Computed values

We ran PBE+D3(BJ) on the (110) face of bcc Li (slab thickness = 14.6 Å) and found that its E_surf is 0.7 J/m2.
We ran SCAN on a substitutional Ta impurity at the Hf site in MgZn2-type HfAl2 (1-in-12 replacement) and found that its electronic density of states near the Fermi level (within about 0.4 eV) is 0.317 states/eV per atom.
When the (110) face of Heusler LiPd2Ge (space group Fm-3m) (slab thickness = 6.4 Å) is calculated with DFT (LDA), the workfunction is 4.3 eV.
We ran DFT-PBE on the (010) face of InGaAsSb (space group Pmm2) (slab thickness = 15.4 Å) and found that its average nearest-neighbor distance is 2.642 Å, its vertical distance between the film's topmost and bottommost nuclei is 13.79 Å and its closest atom–atom distance is 2.474 Å.
We ran optB88-vdW on CuInSSe (space group Cc) (remark: doubtful: it includes the strain energy of another functional's geometry) and found that its enthalpy of formation is -0.6 eV atom⁻¹.
When Rb2Hg7 (space group P-3m1) is calculated with DFT-PBEsol, the mean atomic volume is 29 Å³ per atom.
We ran DFT-PBEsol on 3C-SiC (space group F-43m) and found that its maximum zone-centre vibrational frequency of the computational cell is 812.5 cm-1.
We ran DFT-PBEsol on SnGeSi (space group C2/m) and found that its mean atomic volume is 25 Å³ per atom.
When the (100) face of umangite (Cu3Se2) (slab thickness = 12.5 Å) is calculated with vdW-DF-C09, the electronic density of states near the Fermi level (within about 0.2 eV) is 0.694 states/eV per atom.
When the (10-11) surface of alpha-Zr (space group P63/mmc) (14.8 Å film) is calculated with DFT-r2SCAN, the electronic density of states near the Fermi level (within about 0.2 eV) is 1.209 states/eV per atom.
We ran DFT (LDA) on a sheet of MoSSe (space group P63mc) (4 layers) (remark: doubtful) and found that its E_vac − E_CBM is 3.6 eV.
We ran DFT-PBE on a neutral native O interstitial in α-cristobalite SiO2 (24 atoms/cell) and found that its largest host-atom relaxation distance is 0.860 Å.
When the (0001) face of Hf (space group P6/mmm) (slab thickness = 7.1 Å) is calculated with revPBE, the workfunction is 3.1 eV. In the lab, Hf (hcp, P63/mmc) shows a work function of 3.6 eV (polycrystal).
When the (110) surface of Au (space group Im-3m) (11.5 Å film) is calculated with DFT (LDA), the electronic density of states near the Fermi level (within about 0.2 eV) is 0.299 states/eV per atom.
When As substituting for Te (site 2 of 3) in WMoSeTe3 (space group P3m1) (1 in 12) is calculated with rev-vdW-DF2 (remark: doubtful), the M_tot per cell is 0.333 μB and the maximum local spin moment is 0.046 μB.
We ran DFT-PBEsol on a neutral S vacancy defect (site 3 of 3) in a sheet of ordered WSe0.25S1.75 (36-atom supercell, referenced to the pure elements) and found that its defect formation enthalpy ΔHf is 3.2 eV.